Simulation summary

- Cd5Sc4Ti (space group P4/mmm), -0.5% biaxial strain in the (110) plane: PBEsol+DMFT largest lasting moment of a d shell in the paramagnet 0.798 μB, largest instantaneous moment of a d shell 1.909 μB, mass enhancement of the quasiparticles 1.215
- Heusler Ru2SiTi, -0.5% uniaxial strain along [110]: PET-OMat-S (machine-learned potential) energy relative to the unstrained cell 0.340 meV/atom, uniaxial stress, positive in tension -1.602 GPa
- Au5Mn (space group Pmmn), -2.4% biaxial strain in the (100) plane: DFT (PBEsol) lattice constant a 4.046 Å, lattice constant b 8.556 Å, lattice constant c 5.703 Å, density 17.49 g/cm³, mean distance to the nearest neighbour 2.802 Å, shortest distance from Mn to its first shell of neighbours 2.829 Å
- Hf2IrRu (space group Fm-3m): DFT (PBEsol) density of states within about 0.2 eV of the Fermi level 0.852 states/eV per atom, mean Fermi velocity 4.086 10⁵ m/s, elastic constant C11 200.1 GPa, elastic constant C12 230.6 GPa, elastic constant C44 81.96 GPa
- CrH6Na3 (space group C2/m), -1% biaxial strain in the (001) plane: DFT (PBEsol) volume 11 Å³/atom
- AsGa4In3P6 (space group R3m), +3% biaxial strain in the (0001) plane: hybrid DFT (HSE06) strain normal to the (0001) plane -1.458 %
- Li2MgS2Se2Si (space group Pm), Pm order with 50% unlike pairs: PET-MAD-S 1.6 (machine-learned potential) energy of formation -1.2 eV/atom
- Al4MgSr (space group P6/mmm): hybrid DFT (HSE06) calculated band gap 0.0 eV
- Ni2Pd3Pt4 (space group Immm): MACE-MPA-0 (machine-learned potential) bulk modulus 206 GPa
- CoMgO6Sn2 (space group R3): hybrid DFT (HSE06) net moment 0.3 μB/atom
- Au2La3 (space group P4/mbm): DFT (PBEsol) lowest optical phonon at the zone centre (negative if imaginary) 16.77 cm⁻¹
- ScCd2Zn (space group Fm-3m), on the lattice of ScAu2Zn: PET-MAD-S 1.6 (machine-learned potential) shear modulus (Hill average) 34.69 GPa, Young's modulus (Hill average) 94.83 GPa, elastic constant C11 140.9 GPa, elastic constant C12 107.5 GPa, elastic constant C44 56.28 GPa, Poisson's ratio (Hill average) 0.367
- RbSe4TlY2 (space group P-6m2): SG4 energy of formation -1.5 eV/atom
- rock-salt ZrN (space group Fm-3m): hybrid DFT (HSE06) density of states within about 0.2 eV of the Fermi level 0.278 states/eV per atom, mean Fermi velocity 12.14 10⁵ m/s
- UAu2Si2 (space group P4/nmm): PET-OMat-S (machine-learned potential) (remark: not the ground state) energy of formation -0.2 eV/atom
- Al4Co2IrNi (space group R-3m): DFT (r2SCAN) volume 12 Å³/atom
- Hf2Sn (space group I4/mcm): DFT (r2SCAN) density 11.98 g/cm³, mean distance to the nearest neighbour 2.866 Å, lattice constant a 6.872 Å, lattice constant c 5.585 Å, mean distance from the Sn site to its 10 nearest neighbours 2.933 Å
- GeRh5 (space group C2/m): DFT (r2SCAN) density of states within about 0.2 eV of the Fermi level 1.120 states/eV per atom
- Ag5In4Ni (space group C2/m), +2.4% biaxial strain in the (001) plane: hybrid DFT (HSE06) volume 21 Å³/atom
- CaMgRb2Sb2 (space group P-4m2), +1% uniaxial strain along [001], other dimensions held: DFT (r2SCAN) calculated smallest direct gap 1.639 eV
- C8H8OSe2 (space group P-1): DSH calculated band gap 3.7 eV
- Ni6AgAu (space group P4/mmm), no spin: DFT (PBEsol) volume 12 Å³/atom
- C2F2O4Xe (space group C2/m), at 0.5 GPa: rVV10 calculated band gap 3.0 eV
- C6H14Te5 (space group C2), at 3 GPa: rVV10 volume 12 Å³/atom